Computed values

r²SCAN predicts that an In atom (neighbours O at 2.09, 2.15, 2.18, 2.20, 2.25 and 2.26 Å; nearest metal Ga at 2.79 Å; 4.91 Å from the defect) at an O vacancy with one H 2.4 Å away (charge 0; as H on metal; the missing O was bonded to 2 In and 1 Zn; the metals nearest to the vacant site are In at 1.9 Å, In at 2.3 Å, Zn at 2.4 Å, In at 3.2 Å and Zn at 3.3 Å) in low-density a-InGaZnO<sub>4</sub> (ρ = 5.53 g/cm³) (remark: a learned potential made the glass; this form is never the stable one in HSE06) has a s-orbital spin population in the atom's PAW sphere of 0.003 electrons, an atomic p spin population (PAW sphere) of 0.000 electrons and an on-site d spin population (PAW sphere) of 0.001 electrons.